With DFT (r2SCAN), we obtain for Re on Al's site in YAG (Y3Al5O12) (Ia-3d) (on the 16a site with 6 O neighbours at a mean 1.92 Å) a Bader charge of the Re atom (defect charge +4) of 3.16 e, a Bader charge of the Re atom (defect charge +3) of 2.91 e, a Bader charge of the Re atom (defect charge +2) of 2.62 e, a Bader charge of the Re atom (defect charge +1) of 2.27 e, a Bader charge of the Re atom (defect charge 0) of 1.78 e and a Bader charge of the Re atom (defect charge -1) of 1.40 e.